Computed values

Crystal; Case; Functional; Remark; Result
amorphous SiO2 surface with 4.1 OH groups per nm²; "band of the O-H stretch of OH bonded to Hf (the higher in wavenumber of 2 such; one mode per cell) at the reacting site before the step O-H* + O-Hf(OH)3* → (O)2Hf(OH)2* + H2O (earlier: HfCl4 binds at O-H and loses Cl as HCl, then H2O replaces the grafted group's Cl with OH, releasing HCl (three times)), slab model with a cell area of 1.5 nm²"; DFT-PBEsol; "not checked against measurements; one small patch, and a learned potential made the glass; rough, from few k-points"; infrared band strength per cell, summed over the two in-plane axes 37 km/mol
bare Si(001)-2×1; band of the symmetric Si-H stretch of SiH2 bonded to C and Ge (one mode per cell) at the reacting site after the step SiH3CH3(g) → SiH2CH3* + H* (at neighbouring atoms of two dimers in one row (bare Ge and bare Ge)), slab model with a cell area of 2.4 nm²; r2SCAN+rVV10; "not checked against measurements; the product may have lower forms"; integrated IR absorption intensity per cell, polarised along the surface normal 28 km/mol
bare Mo(110) surface; "band of the rock of CH3 bonded to N (the 3rd highest in wavenumber of 4 such; one mode per cell) at the reacting site after the step SiMe3(NMe2) → SiMe3* + NMe2*, slab model with a cell area of 1.1 nm²"; r2SCAN+rVV10; "not checked against measurements; the product may have lower forms"; integrated IR absorption intensity per cell, polarised along the surface normal 0.0 km/mol
amorphous InGaZnO4 with 6.9 OH per nm²; "band of the In-O stretch of O bonded to two Ga and In (mixed with the Ga-O stretch of O bonded to two Ga and In; skeletal bend at Ga bonded to five O; one mode per cell) at the reacting site before the step O-GaMe2* + H2O → O-GaMe(OH)* + CH4 (earlier: GaMe3 binds at O-H and loses Me as CH4), 1.2 nm² cell"; DFT-PBEsol; "not checked against measurements; one small patch, and a learned potential made the glass; noisy force constants"; integrated IR absorption intensity per cell, polarised along the surface normal 110 km/mol